[vdW-DF3-opt2] Ru2Rh3Al5 in P4/mmm: average DOS within approximately ±0.2 eV of the Fermi level = 0.322 states/eV per atom
[vdW-DF3-opt2] Rh₃Sn in P6₃/mmc, no. 194: average DOS within approximately ±0.2 eV of the Fermi level = 0.843 states/eV per atom
[revTPSS] LaRuRh2B in P4/mmm: average DOS within approximately ±0.2 eV of the Fermi level = 0.705 states/eV per atom
[DFT-PBEsol] O₄WY in Cmmm, no. 65, -3% biaxial strain in (001), no Poisson relaxation: average DOS within approximately ±0.2 eV of the Fermi level = 0.387 states/eV per atom, E_strained − E_unstrained = 30.18 meV/atom, mean in-plane stress (negative in compression) = -13.47 GPa
[DFT-PBEsol] La2IrTe in R-3m: average DOS within approximately ±0.2 eV of the Fermi level = 0.604 states/eV per atom, Fermi-surface average of vF = 4.507 10⁵ m/s
[r2SCAN+SOC] Cd₅Cu in P3̄m1, no. 164, cell parameters taken from Ag₅Cu: average DOS within approximately ±0.2 eV of the Fermi level = 0.253 states/eV per atom
[DFT-HSE06] L12 NbRu₃ in Pm3̄m, no. 221: average DOS within approximately ±0.2 eV of the Fermi level = 0.882 states/eV per atom, Fermi-surface average of vF = 6.089 10⁵ m/s
[r2SCAN+rVV10] Cu₆PtRh in P4/mmm, no. 123: average DOS within approximately ±0.2 eV of the Fermi level = 0.645 states/eV per atom
[DFT-HSE06] TiAl3-type Pd₃Ta, +3.6% [100] uniaxial strain, lateral dimensions fixed: average DOS within approximately ±0.2 eV of the Fermi level = 0.286 states/eV per atom, Fermi-surface average of vF = 6.638 10⁵ m/s, E_strained − E_unstrained = 17.75 meV/atom, uniaxial tensile stress (negative in compression) = 10.04 GPa
[OFR2] AlAsGaN in P222₁, no. 17, (010)-plane biaxial strain: -2% (remark: doubtful: the average over energy may be far from the value at the Fermi level itself, and can even change the other way): average DOS within approximately ±0.2 eV of the Fermi level = 0.170 states/eV per atom
[optB86b-vdW] Pt₄Ti₃ in I4/mmm, no. 139: average DOS within approximately ±0.2 eV of the Fermi level = 0.762 states/eV per atom
[DFT-PBEsol] Ag₂AlInPd₂Zr₂ in P4̄m2, no. 115: average DOS within approximately ±0.2 eV of the Fermi level = 0.415 states/eV per atom, G_Hill = 31.23 GPa, Young's modulus (Voigt–Reuss–Hill average) = 87.31 GPa, second-order elastic constant C11 = 209.1 GPa, second-order elastic constant C12 = 80.98 GPa, second-order elastic constant C13 = 137.2 GPa
[DFT-r2SCAN] HfMo₃N₄ in I4/mmm, no. 139: average DOS within approximately ±0.2 eV of the Fermi level = 0.635 states/eV per atom
[DFT-r2SCAN] CaYZn₄ in F4̄3m, no. 216: average DOS within approximately ±0.2 eV of the Fermi level = 0.412 states/eV per atom, direction-averaged Drude plasma frequency = 4.712 eV, ⟨ρλ⟩ (orientational average) = 14.35 10⁻¹⁶ Ω m²
[r2SCAN+rVV10] MoNAs in Cmc21: average DOS within approximately ±0.2 eV of the Fermi level = 0.240 states/eV per atom
[DFT (LDA)] YCu4Al in F-43m: average DOS within approximately ±0.2 eV of the Fermi level = 0.148 states/eV per atom
[r2SCAN+rVV10] IrNiGe2 in Pmc21: average DOS within approximately ±0.2 eV of the Fermi level = 0.290 states/eV per atom
[PBEsol+SOC] BaCa₂Zn₂ in Cmmm, no. 65: average DOS within approximately ±0.2 eV of the Fermi level = 0.977 states/eV per atom
[DFT-r2SCAN] Al₃CoNiRu in P4mm, no. 99, (001)-plane biaxial strain: +1%: average DOS within approximately ±0.2 eV of the Fermi level = 0.352 states/eV per atom, direction-averaged Drude plasma frequency = 4.112 eV, free-carrier plasma energy in the ab plane = 4.396 eV, ⟨ρλ⟩ (orientational average) = 16.02 10⁻¹⁶ Ω m², ρ0λ within the basal plane = 13.30 10⁻¹⁶ Ω m², ρλ product along [001] = 27.12 10⁻¹⁶ Ω m²
[DFT-HSE06] As₂MoV in P3̄m1, no. 164: average DOS within approximately ±0.2 eV of the Fermi level = 0.440 states/eV per atom, Fermi-surface average of vF = 4.201 10⁵ m/s, G_Hill = 124.1 GPa, Young's modulus (Voigt–Reuss–Hill average) = 305.5 GPa, second-order elastic constant C11 = 273.6 GPa, second-order elastic constant C12 = 108.9 GPa
[DFT-HSE06] Ca₂PPt in Amm2, no. 38: average DOS within approximately ±0.2 eV of the Fermi level = 0.453 states/eV per atom, Fermi-surface average of vF = 3.958 10⁵ m/s, G_Hill = 30.94 GPa, Young's modulus (Voigt–Reuss–Hill average) = 79.69 GPa, ν_VRH = 0.288, vL (polycrystal) = 4.358 km s⁻¹
[DFT-HSE06] AlHf₄N₂Te in P6̄m2, no. 187: average DOS within approximately ±0.2 eV of the Fermi level = 0.312 states/eV per atom
[DFT-r2SCAN] C₄Nb₃Zr in I4/mmm, no. 139: average DOS within approximately ±0.2 eV of the Fermi level = 0.323 states/eV per atom
[DFT-PBEsol] CaF2-type platinum dialuminide, +2.25% shear, axes [001] and [110]: average DOS within approximately ±0.2 eV of the Fermi level = 0.394 states/eV per atom, Fermi-surface average of vF = 9.872 10⁵ m/s, E_strained − E_unstrained = 1.373 meV/atom, shear stress = 1.090 GPa